Simulation summary

With r2SCAN+rVV10, we obtain for one Ar atom in TiO2 (amorphous) (at one cell's bottleneck, in a ring of 5 Ti and 5 O atoms, centred 1.62 Å from the nearest atom of the undisturbed glass, closest contact Ar to O 2.44 Å) (remark: not checked against measurements; a learned potential made the glass; bonds of the glass change) a gas permeation barrier, taken as the maximum insertion energy along the easiest path through the glass with respect to the free gas of 3.62 eV, a bottleneck energy of the easiest diffusion path through the glass, relative to the most stable site of 3.24 eV and a permeation-barrier zero-point correction ΔE_ZPE of 0.04 eV.
Calculations on one H2 molecule in organosilicate glass (SiCOH) with CH3/Si = 2/3 (Si27C18O45H54 model) with transition-state theory on r2SCAN on r2SCAN+rVV10 geometries (remark: not checked against measurements; the glass is a bond-switching model; uncertain by an order of magnitude or more; a real film may be far more permeable; in some cells the top is approximate, as no saddle converged) yield a log10 of the permeability coefficient in mol/(m·s·Pa) at infinite dilution and 25 °C, median over 5 simulation cells of -15.8, a log10 of the permeability coefficient in mol/(m·s·Pa) at infinite dilution and 200 °C, median over 5 simulation cells of -14.5 and a log10 of the permeability coefficient in mol/(m·s·Pa) at infinite dilution and 400 °C, median over 5 simulation cells of -13.8.
With r2SCAN+rVV10, we obtain for MoF6 adsorbed on disordered RuO2/Ru(0001) with 3.8 OH nm⁻², a stand-in for ruthenium's native oxide (1.57 nm² cell) (remark: not checked against measurements; a structure isn't fully relaxed; one patch of a glass that a learned potential made; the reference surface relaxed to a lower form) an adsorption energy of the intact molecule, negative when bound of -1.59 eV.
Calculations on Hf0.25Zr0.75O2 in the monoclinic P21/c structure with 4.69% O-site vacancies, uncompensated (stress-free, one quasi-random Zr24Hf8O61 cell) with r2SCAN meta-GGA (remark: not checked against measurements) yield a pseudocubic short-axis length of 5.138 Å, a median of the three pseudocubic lattice parameters of 5.216 Å and a maximum pseudocubic lattice parameter of 5.300 Å.
With HSE06 hybrid DFT, we obtain for one H atom captured by and sitting in an O vacancy of amorphous InGaZnO4 (mean over 4 sites with 1 In + 1 Ga + 2 Zn around the site) (remark: a learned potential made the glass; not checked against measurements; in r2SCAN it would probably ionise first at some sites) a lowest single-hop barrier from metal-bound H to hydroxyl, charge state +1 of 1.58 eV.
Calculations on substitutional F at the O site in a-InGaZnO with In:Ga:Zn = 1:4:1 (at an O site originally bonded to Ga at 1.88 Å, Ga at 1.89 Å, Ga at 2.00 Å) with HSE06 hybrid DFT (remark: a learned potential made the glass; not checked against measurements; one site in one model; may include the glass's own relaxation; the ion has left its site, so it's more like an interstitial near a neutral vacancy; includes a lasting rearrangement of the glass) yield a transition level ε(+/-) measured down from the CBM of -0.45 eV.
Calculations on the gas-phase reaction Ru(C2H5)Cp(CO) + Si(OH)(CH3)(OSiH3)2 → RuH(OSi(CH3)(OSiH3)2)(C2H5)Cp(CO) (second reactant: a molecular model of a silanol beside a methyl; surface modeled: a low-k organosilicate) with r2SCAN-D4//ωB97X-D3(BJ) (remark: not checked against measurements) yield a ΔH‡(298 K) relative to separated reactants on the singlet surface of 51.0 kJ mol⁻¹.
With LAK on r2SCAN geometries, we obtain for an O atom (bonded to 2 Ga and 1 Zn; 3.69 Å from the defect) at an O vacancy holding two H (charge 0; as two H on metals; the missing O was bonded to 1 Ga and 3 Zn; nearest metals Ga at 1.8 Å, Zn at 2.0 Å, Zn at 2.2 Å, Zn at 2.2 Å and Ga at 3.0 Å) in amorphous InGaZnO_x (In/Ga/Zn molar ratio 1/3/2) (remark: such values missed their lab check; a learned potential made the glass) a NQCC C_Q for ¹⁷O of 4.34 MHz.
Calculations on an isolated [111] wire in vacuum, 0.86 nm in diameter, of cubic molybdenum (space group Im-3m) (10 atoms per repeat) with r2SCAN meta-GGA yield a proportion of bulk bonds up to 3.28 Å long missing from the unrelaxed as-cut structure of 31 % and a fraction of atoms with CN < CN_bulk in the ideal bulk-truncated structure of 80 %.
Calculations on the intermediate in the aqueous oxidation of the Si-Ge bond of SiH(GeH3)(OH)-GeH3 (a cluster model of SiGe) by HO2⁻ (3 further explicit waters, etchant at 1 mol/L, multistep oxidation; at this point: adduct) with ωB97M-V/SMD//B3LYP-D4 yield a Wiberg bond index (WBI) for the Si-Ge bond to the departing group of 0.69, an IAO partial charge of the central Si of 1.00 e and an IAO partial charge of the leaving germanium atom of -0.02 e.
Calculations on the etch step (*Si)2(*SiH)SiF + HF(g) + H2O(g) → (*Si)2SiF2 + *SiH2 + H2O(g) (HF breaking the Si-Si dimer bond, with H2O as the proton's relay; doped with As; As in place of a subsurface Si, two bonds from the site) on Si(100)-(2×1), with one H on each dimer atom (1.18 nm² cell) with r2SCAN+rVV10 (remark: a state is metallic, and so sensitive to the k-mesh; for very heavy doping, and the dopant's effect is uncertain by about 0.1 eV) yield a ZPE correction to the reaction energy (separated reactants → separated products) of 0.04 eV.
Calculations on the (111) coherent twin boundary in cubic boron nitride (space group F-43m) (a rotation twin, with 2×10²⁰ free holes per cm³) with r2SCAN meta-GGA yield an expansion normal to the fault plane of 0.019 Å.
Calculations on an interstitial Y atom in amorphous hydrogenated silicon nitride, a-SiN:H, containing 20 at.% H (charge +3, Fermi level at mid-gap, mean over cells' lowest sites) with DD-PBE0 on r2SCAN geometries (remark: not checked against measurements; the glass is a bond-switching model) yield a solution energy with a gas-phase Y atom as reference of -4.50 eV.
Calculations on Co substituting for Si (Co_Si) in 3C-silicon carbide (in the growth that favours it most, with chemical potentials relative to the elements of -0.4 eV for Co and -0.59 eV for Si) with r2SCAN with HSE06 band edges (remark: not checked against measurements) yield a charge-state +1 formation energy (EF at the VB maximum) of 2.40 eV, a charge-state 0 formation energy (EF at the VB maximum) of 3.81 eV, a charge-state -1 formation energy (EF at the VB maximum) of 5.64 eV, a charge-state -2 formation energy (EF at the VB maximum) of 7.94 eV and a midgap formation energy of 3.51 eV.
With r2SCAN meta-GGA, we obtain for ZnO (space group P63mc) (wurtzite structure, in shear on (11-22) along [-1-123], other stresses relaxed) a shear stress (true) at 21% applied shear strain of 7.54 GPa, a shear stress (true) at 24.5% applied shear strain of 7.65 GPa, a shear stress (true) at 26.2% applied shear strain of 7.52 GPa and a shear stress (true) at 28% applied shear strain of 7.24 GPa.
With HSE06 on r2SCAN geometries, we obtain for an O atom (bonded to 1 Ga and 2 Zn; 3.87 Å from the defect) at an O vacancy (charge +2; the missing O was bonded to 4 Zn; nearest metals Zn at 2.0 Å, Zn at 2.1 Å, Zn at 2.2 Å, Zn at 2.8 Å and Zn at 3.3 Å) in amorphous InGaZnO_x (In/Ga/Zn molar ratio 1/1/4) (remark: such values missed their lab check; a learned potential made the glass) a NQCC C_Q for ¹⁷O of 4.20 MHz.